r2SCAN+rVV10 run on α-cristobalite SiO2(101) at a single-silanol coverage of 4.9 groups/nm², etch step (*CH2)2(*O)SiF + HF(g) + H2O(g) → (*CH2)2SiF2 + *OH + H2O(g) (HF breaking the Si-O back bond, with H2O as the proton's relay; CH2 in place of two of the site's O neighbours), 1.63 nm² slab model (remark: not checked against measurements) finished: co-adsorption energy of the two reactant molecules (negative if bound) = -1.40 eV, reaction energy from separated reactants to separated products = -0.02 eV, ΔE on going from isolated reactants to isolated products at the preferred site among those tested = -0.18 eV, reaction energy before product desorption (relative to isolated reactants) = -0.72 eV